First-principles data

NiAs-type TiSb was studied in DFT (r2SCAN) (remark: the magnetic order is undecided), where its maximum on-site magnetic moment equals 0.32 Bohr magnetons, its magnetization equals 0.00 T, its Fermi-level spin polarization magnitude equals 0.00 % and its E(lowest non-FM order) − E(FM) equals -2 meV per magnetic atom.
The (10-1) surface of ScNb2O6 in P21/c was studied in DFT (r2SCAN), where its surface formation energy equals 0.97 J m⁻².
cubic MgCu4In in F-43m was studied in DFT (r2SCAN), where its electrical resistivity due to phonon scattering at room temperature in the direction of highest conductivity, calculated with r²SCAN equals 8.88 μΩ·cm, its ratio of the largest to the smallest principal resistivity calculated with r2SCAN equals 1.00, its ρ_ph(77 K) from Ziman's formula with r2SCAN equals 1.56 μΩ·cm, its temperature coefficient of resistivity (TCR) due to electron-phonon scattering at room temperature, calculated with r2SCAN equals 0.355 % per K, its Drude mean free time of electrons at room temperature from the r2SCAN functional equals 11.6 fs and its r2SCAN plasma frequency equals 6.89 eV.
The (01-14) surface of Sc3Cu2Ga in P-3m1 was studied in DFT (r2SCAN), where its surface formation energy equals 1.40 J m⁻².
Within DFT (r2SCAN), tetragonal BaCdPF in P4/nmm is found to have a D_calc of 5.53 g/cm^3, a signed distance to the hull of all other phases (positive above) of -8 meV atom⁻¹ and a cohesive energy of 3.89 eV atom⁻¹.
Within DFT (r2SCAN), trirutile Fe2TeO6 is found to have a net spin moment of 0.00 μB per atom.
orthorhombic Sc2HfO5 in Cmcm was studied in DFT (r2SCAN), where its heat of formation equals -3.82 eV atom⁻¹.
Within r²SCAN, of the electrons alone, at long wavelengths, NdAsO4 in I41/a is found to have an optical birefringence of 0.027 and a refr. index of 1.925.
Hf5ZrN5 in C2/m was studied in DFT (r2SCAN), where its bulk resistivity at room temperature equals 37.0 μΩ·cm.
Within r²SCAN, with independent particles, Sc2Al in P63/mmc is found to have a thin-film extinction coefficient (k) at λ = 365 nm of 2.37 and a film refractive index at 365 nm of 2.12.
Li2ZrN2 in P-3m1 was studied in Slack's formula on r²SCAN's elastic constants, where its Slack-model lattice thermal conductivity κ_L at room temperature equals 80.0 W/(m·K).
Within r²SCANh, monoclinic ordered MgSnAs0.5P1.5 in C2 is found to have a calculated bandgap energy of 2.06 eV.
The (211) surface of Ce2Zr2O7 in Fd-3m was studied in DFT (r2SCAN), where its surface formation energy equals 1.56 J m⁻².
Within r²SCAN+rVV10, orthorhombic KNbO3 is found to have a D_calc of 4.65 g/cm^3, a signed distance to the hull of all other phases (positive above) of -90 meV atom⁻¹ and a cohesive energy of 6.06 eV atom⁻¹. Experimentally, it has a density of 4.62 g/cm³ (distorted perovskite).
rhombohedral Bi3Te4 in R-3m was studied in isotropic Eliashberg theory in r²SCAN, where its r2SCAN superconducting transition temperature from isotropic Eliashberg theory equals 5.1 K.
T′-phase Pr2CuO4 was studied in r²SCAN+U (remark: 4f moments left out), where its net spin moment equals 0.00 μB per atom.